Calculated properties

When cubic calcium zirconium selenide Ca6ZrSe8 (Fm-3m, cubic) is calculated with G0W0 from r2SCAN (with r2SCAN's spin-orbit coupling added), the calculated direct QP gap (G₀W₀+SOC) is 3.10 eV and the calculated G₀W₀+SOC gap difference Eg(direct) − Eg(fundamental) is 0.00 eV.

When Cd4SiSe6 (Cc) is calculated with G0W0 from r2SCAN (with r2SCAN's spin-orbit coupling added), the calculated direct QP gap (G₀W₀+SOC) is 2.05 eV and the calculated G₀W₀+SOC gap difference Eg(direct) − Eg(fundamental) is 0.00 eV.

We ran G0W0 from r2SCAN (with r2SCAN's spin-orbit coupling added) on monoclinic HgAg2SiSeS3 (Cm, monoclinic) and found that its calculated direct QP gap (G₀W₀+SOC) is 1.58 eV and its calculated G₀W₀+SOC gap difference Eg(direct) − Eg(fundamental) is 0.17 eV.

We ran G0W0 from r2SCAN (with r2SCAN's spin-orbit coupling added) on Pb2GeTeSe2 (P3m1) and found that its calculated direct QP gap (G₀W₀+SOC) is 0.60 eV and its calculated G₀W₀+SOC gap difference Eg(direct) − Eg(fundamental) is 0.03 eV.

We ran G0W0 from r2SCAN (with r2SCAN's spin-orbit coupling added) on triclinic KSbSe2 (P-1, triclinic) and found that its calculated direct QP gap (G₀W₀+SOC) is 2.45 eV and its calculated G₀W₀+SOC gap difference Eg(direct) − Eg(fundamental) is 0.04 eV.

We ran G0W0 from r2SCAN (with r2SCAN's spin-orbit coupling added) on orthorhombic silver metasilicate (Ag2SiO3) (P2_12_12_1, orthorhombic) and found that its calculated direct QP gap (G₀W₀+SOC) is 2.34 eV and its calculated G₀W₀+SOC gap difference Eg(direct) − Eg(fundamental) is 0.00 eV.

We ran G0W0 from r2SCAN (with r2SCAN's spin-orbit coupling added) on tetragonal Be2GeSiN4 (I-4, tetragonal) and found that its calculated direct QP gap (G₀W₀+SOC) is 5.50 eV and its calculated G₀W₀+SOC gap difference Eg(direct) − Eg(fundamental) is 0.11 eV.

We ran G0W0 from r2SCAN (with r2SCAN's spin-orbit coupling added) on tetragonal magnesium beryllium selenide MgBeSe2 (I-42d, tetragonal) and found that its calculated direct QP gap (G₀W₀+SOC) is 4.43 eV and its calculated G₀W₀+SOC gap difference Eg(direct) − Eg(fundamental) is 0.00 eV.

We ran G0W0 from r2SCAN (with r2SCAN's spin-orbit coupling added) on tetragonal ordered Ga0.5Al0.5Sb (I-42d, tetragonal) and found that its calculated direct QP gap (G₀W₀+SOC) is 1.36 eV and its calculated G₀W₀+SOC gap difference Eg(direct) − Eg(fundamental) is 0.06 eV.

We ran G0W0 from r2SCAN (with r2SCAN's spin-orbit coupling added) on monoclinic aluminum niobate and found that its calculated direct QP gap (G₀W₀+SOC) is 5.67 eV and its calculated G₀W₀+SOC gap difference Eg(direct) − Eg(fundamental) is 0.24 eV.

When orthorhombic Al2ZnGeN4 (Pmn2_1, orthorhombic) is calculated with G0W0 from r2SCAN (with r2SCAN's spin-orbit coupling added), the calculated direct QP gap (G₀W₀+SOC) is 4.87 eV and the calculated G₀W₀+SOC gap difference Eg(direct) − Eg(fundamental) is 0.00 eV.

We ran G0W0 from r2SCAN (with r2SCAN's spin-orbit coupling added) on olivine-type Mg2SiSe4 and found that its calculated direct QP gap (G₀W₀+SOC) is 3.84 eV and its calculated G₀W₀+SOC gap difference Eg(direct) − Eg(fundamental) is 0.00 eV.

We ran G0W0 from r2SCAN (with r2SCAN's spin-orbit coupling added) on rhombohedral bismuth scandate (BiScO3) (R3c, rhombohedral) and found that its calculated direct QP gap (G₀W₀+SOC) is 4.17 eV and its calculated G₀W₀+SOC gap difference Eg(direct) − Eg(fundamental) is 0.11 eV.

We ran G0W0 from r2SCAN (with r2SCAN's spin-orbit coupling added) on orthorhombic calcium tin oxide CaSn2O3 (Pnma, orthorhombic) and found that its calculated direct QP gap (G₀W₀+SOC) is 2.83 eV and its calculated G₀W₀+SOC gap difference Eg(direct) − Eg(fundamental) is 0.11 eV.

When wolframite indium niobate is calculated with G0W0 from r2SCAN (with r2SCAN's spin-orbit coupling added), the calculated direct QP gap (G₀W₀+SOC) is 5.20 eV and the calculated G₀W₀+SOC gap difference Eg(direct) − Eg(fundamental) is 0.11 eV.

When monoclinic InAuCd2Se2S2 (Cm, monoclinic) is calculated with G0W0 from r2SCAN (with r2SCAN's spin-orbit coupling added), the calculated direct QP gap (G₀W₀+SOC) is 0.71 eV and the calculated G₀W₀+SOC gap difference Eg(direct) − Eg(fundamental) is 0.04 eV.

When tetragonal lithium cadmium titanium oxide Li2CdTiO4 (P4_122, tetragonal) is calculated with G0W0 from r2SCAN (with r2SCAN's spin-orbit coupling added), the calculated direct QP gap (G₀W₀+SOC) is 4.89 eV and the calculated G₀W₀+SOC gap difference Eg(direct) − Eg(fundamental) is 0.18 eV.

When monoclinic Ge4SiSe6 (Cc, monoclinic) is calculated with G0W0 from r2SCAN (with r2SCAN's spin-orbit coupling added), the calculated direct QP gap (G₀W₀+SOC) is 1.92 eV and the calculated G₀W₀+SOC gap difference Eg(direct) − Eg(fundamental) is 0.14 eV.

When monoclinic barium yttrium silver sulfide Ba2YAg5S6 (C2/m, monoclinic) is calculated with G0W0 from r2SCAN (with r2SCAN's spin-orbit coupling added), the calculated direct QP gap (G₀W₀+SOC) is 2.56 eV and the calculated G₀W₀+SOC gap difference Eg(direct) − Eg(fundamental) is 0.20 eV.

We ran G0W0 from r2SCAN (with r2SCAN's spin-orbit coupling added) on In5P3S3 (Cm) and found that its calculated direct QP gap (G₀W₀+SOC) is 1.95 eV and its calculated G₀W₀+SOC gap difference Eg(direct) − Eg(fundamental) is 0.00 eV.

When MgHgTe2 (R3m) is calculated with G0W0 from r2SCAN (with r2SCAN's spin-orbit coupling added), the calculated direct QP gap (G₀W₀+SOC) is 0.88 eV and the calculated G₀W₀+SOC gap difference Eg(direct) − Eg(fundamental) is 0.00 eV.

We ran G0W0 from r2SCAN (with r2SCAN's spin-orbit coupling added) on triclinic ordered GaTe0.5S2.5 (P1, triclinic) and found that its calculated direct QP gap (G₀W₀+SOC) is 3.01 eV and its calculated G₀W₀+SOC gap difference Eg(direct) − Eg(fundamental) is 0.21 eV.

When trigonal zinc hafnium nitride ZnHfN2 (P3m1, trigonal) is calculated with G0W0 from r2SCAN (with r2SCAN's spin-orbit coupling added), the calculated direct QP gap (G₀W₀+SOC) is 3.67 eV and the calculated G₀W₀+SOC gap difference Eg(direct) − Eg(fundamental) is 0.35 eV.

When triclinic LiGaPO4F (P-1, triclinic) is calculated with G0W0 from r2SCAN (with r2SCAN's spin-orbit coupling added), the calculated direct QP gap (G₀W₀+SOC) is 8.36 eV and the calculated G₀W₀+SOC gap difference Eg(direct) − Eg(fundamental) is 0.00 eV.

We ran G0W0 from r2SCAN (with r2SCAN's spin-orbit coupling added) on tetragonal magnesium arsenide MgAs4 (P4_12_12, tetragonal) and found that its calculated direct QP gap (G₀W₀+SOC) is 1.60 eV and its calculated G₀W₀+SOC gap difference Eg(direct) − Eg(fundamental) is 0.00 eV.

When tetragonal magnesium cadmium zinc telluride MgCd2ZnTe4 (I-4, tetragonal) is calculated with G0W0 from r2SCAN (with r2SCAN's spin-orbit coupling added), the calculated direct QP gap (G₀W₀+SOC) is 2.25 eV and the calculated G₀W₀+SOC gap difference Eg(direct) − Eg(fundamental) is 0.00 eV.

When orthorhombic Ba3PdBi2 intermetallic (Pnma, orthorhombic) is calculated with G0W0 from r2SCAN (with r2SCAN's spin-orbit coupling added), the calculated direct QP gap (G₀W₀+SOC) is 0.48 eV and the calculated G₀W₀+SOC gap difference Eg(direct) − Eg(fundamental) is 0.01 eV.

We ran G0W0 from r2SCAN (with r2SCAN's spin-orbit coupling added) on orthorhombic potassium silver tantalum sulfide K2AgTaS4 (Fddd, orthorhombic) and found that its calculated direct QP gap (G₀W₀+SOC) is 4.08 eV and its calculated G₀W₀+SOC gap difference Eg(direct) − Eg(fundamental) is 0.00 eV.

When monoclinic zirconium tungstate (ZrW2O8) (C2/m, monoclinic) is calculated with G0W0 from r2SCAN (with r2SCAN's spin-orbit coupling added), the calculated direct QP gap (G₀W₀+SOC) is 5.28 eV and the calculated G₀W₀+SOC gap difference Eg(direct) − Eg(fundamental) is 0.07 eV.

When triclinic NaGeTe2 (P-1, triclinic) is calculated with G0W0 from r2SCAN (with r2SCAN's spin-orbit coupling added), the calculated direct QP gap (G₀W₀+SOC) is 1.60 eV and the calculated G₀W₀+SOC gap difference Eg(direct) − Eg(fundamental) is 0.07 eV.

We ran G0W0 from r2SCAN (with r2SCAN's spin-orbit coupling added) on Ba6Ga2O8(O2) (I4/m) and found that its calculated direct QP gap (G₀W₀+SOC) is 4.77 eV and its calculated G₀W₀+SOC gap difference Eg(direct) − Eg(fundamental) is 0.09 eV.

When monoclinic silver zinc indium telluride AgZnInTe3 (Cm, monoclinic) is calculated with G0W0 from r2SCAN (with r2SCAN's spin-orbit coupling added), the calculated direct QP gap (G₀W₀+SOC) is 0.96 eV and the calculated G₀W₀+SOC gap difference Eg(direct) − Eg(fundamental) is 0.00 eV.